DFT results

Measurements on BaAu5 (P6/mmm) find a band gap of 0 eV (a metal, no gap). HSE06 gives BaAu5 (P6/mmm) a theoretical band gap of 0.0 eV. r²SCAN+SOC gives Y5SnTe4 (I4/m) a density of states within about 0.4 eV of the Fermi level of 0.464 states/eV per atom. SG4 predicts that neutral interstitial hydrogen (H_i) in trigonal Hf3 Se9 Te1 Ti2 (P3m1, no. 156) (45-atom cell, from the pure elements) (remark: doubtful: it includes the strain energy of another functional's geometry) has a formation energy of 0.6 eV. PBEsol predicts that a neutral missing magnesium atom (VMg) in orthorhombic Hg1 Mg1 S2 (Pmc21, no. 26) (32-atom cell) (remark: doubtful: the moment doesn't fit the electron count, so bands are partly filled on this k-mesh) has a net spin moment of the cell of 0.678 μB and a largest spin moment on one atom of 0.070 μB. r2SCAN predicts that tetragonal As4 Cd1 Ge1 Pb1 Zn1 (I-4, no. 82) has a volume of 26 Å³/atom. PBE0 gives Cu substituting for Al (next to 3 C) in Al6C3N2 (R-3m) (4.17% Cu) (remark: doubtful) a net spin moment of the cell of 0.500 μB and a largest spin moment on one atom of 0.017 μB. vdW-DF2 gives the orthorhombic Ag1 Rb2 Se4 V1 (100) surface (Fddd, no. 70) (7.4 Å film) (remark: doubtful: it includes the strain energy of another functional's geometry) a surface energy of 0.7 J/m2. r²SCAN+rVV10 gives a sheet of rhombohedral Bi2 Ge1 Se4 (R-3m, no. 166) (1 layer) a mean distance to the nearest neighbour of 2.833 Å, a height between the outermost atoms of 10.25 Å and a lattice constant a of 4.081 Å. AM05 gives the rhombohedral Ba1 Ca2 In2 Mg2 (11-20) surface (R-3m, no. 166) (10.2 Å film) a theoretical band gap of 0.0 eV. PBEsol gives monoclinic Ca4 Cd1 O5 (C2/m, no. 12) a volume of 13 Å³/atom. AM05 predicts that a sulfur-for-tellurium substitution (STe) in trigonal Ge1 O6 Pb1 Te1 (P312, no. 149) (1 in 6) (remark: doubtful: it includes the strain energy of another functional's geometry) has a substitution energy of 1.3 eV. PBEsol gives monoclinic Hg3 S1 Se2 (Cc, no. 9) (remark: without LO-TO splitting) a highest zone-center phonon frequency of 259 cm-1. r²SCAN+SOC gives Cu substituting for Pd (next to 8 Ag and 4 Pd) in Pd4Ag5 (C2/m) (1 in 16) a density of states within about 0.4 eV of the Fermi level of 0.352 states/eV per atom. r2SCAN predicts that a copper-for-silver substitution (CuAg) (site 1 of 3) in tetragonal Ag6 As2 Sr1 (P4/mmm, no. 123) (1 in 24) has a substitution energy of 0.5 eV. PBEsol predicts that a neutral missing scandium atom (VSc) in tetragonal Ge1 Sc1 Zn2 (P4/mmm, no. 123) (32-atom cell, from the pure elements) (remark: doubtful) has a formation energy of 2.8 eV. r²SCAN+D3(BJ) gives the neutral oxygen self-interstitial (O_i) in delafossite YbAgO2 (28-atom cell, from the pure elements) (remark: doubtful: it includes the strain energy of another functional's geometry) a formation energy of 0.6 eV. r2SCAN gives Ga substituting for Al (site 1 of 2) in CuAl3 (I4/mmm) (1 in 24) a substitution energy of 0.1 eV. PBEsol predicts that the (001) surface of RbKS (Pnma) (9.4 Å film) has an ionization energy of 2.9 eV. r2SCAN gives tetragonal Cd3 Se4 Sn1 (I-42m, no. 121) a hole mass (harmonic mean over directions) of 0.767 m_e. r2SCAN gives a bismuth-for-antimony substitution (BiSb) in famatinite Cu3SbS4 (I-42m, no. 121) (1 in 4) a density of states within about 0.4 eV of the Fermi level of 0.361 states/eV per atom. r2SCAN predicts that the rhombohedral C1 N3 Nb3 Ti1 (11-20) surface (R3m, no. 160) (4.6 Å film) has a mean distance to the nearest neighbour of 2.044 Å, a distance between the film's outermost nuclei of 3.237 Å and a shortest distance between two atoms of 1.981 Å. r2SCAN predicts that a manganese-for-titanium substitution (MnTi) (next to 9 Pd and 5 Ti) in tetragonal Pd5 Ti3 (P4/mmm, no. 123) (1 in 12) has a density of states within about 0.4 eV of the Fermi level of 0.640 states/eV per atom, a spin polarisation near the Fermi level of -1.67 %, a net spin moment of the cell of 4.586 μB and a largest spin moment on one atom of 4.218 μB. HSE06 gives a neutral Nb-on-Ru antisite in NbRuPt2 (P4/mmm) (32-atom cell) a density of states within about 0.4 eV of the Fermi level of 0.487 states/eV per atom. r²SCAN+SOC predicts that Ga substituting for Al in Sc3CoAl3Sn2 (P31m) (1 in 9) has a density of states within about 0.4 eV of the Fermi level of 0.419 states/eV per atom. HSE06 predicts that the (101) surface of HfTi2Zn3 (P4/mmm) (12.0 Å film) (remark: doubtful) has a work function of 3.8 eV. r²SCAN+rVV10 gives the cubic Cd1 F6 Zr1 (001) surface (Fm-3m, no. 225) (4.2 Å film) an electron affinity of 4.3 eV. SOGGA11 predicts that neutral interstitial copper (Cu_i) in monoclinic Bi1 Cs1 O2 (C2/c, no. 15) (32-atom cell) has a net spin moment of the cell of 1 μB and a largest spin moment on one atom of 0.217 μB. PBEsol predicts that monoclinic Ge4 Hf2 Ti3 (P21/c, no. 14) has a lowest optical phonon at the zone centre (negative if imaginary) of 91.75 cm⁻¹. MACE-MPA-0 (machine-learned potential) gives monoclinic Ir4 Mo1 Ni2 W5 (Cm, no. 8) a transverse speed of sound in a polycrystal of 2.226 km/s and an elastic Debye temperature of 306.3 K. TASK gives the trigonal As2 Ge2 K1 Na1 (11-20) surface (P3m1, no. 156) (5.7 Å film) a theoretical smallest direct gap of 1.636 eV. r2SCAN predicts that Zr substituting for Nb (7-fold site) in Nb2B3 (Cmcm) (12.5% Zr) has a density of states within about 0.4 eV of the Fermi level of 0.271 states/eV per atom. HSE06 gives an aluminum-for-germanium substitution (AlGe) (site 1 of 2) in monoclinic As3 Cu1 Ge2 (Cc, no. 9) (1 in 12) a theoretical gap between filled and empty levels of 0.000 eV.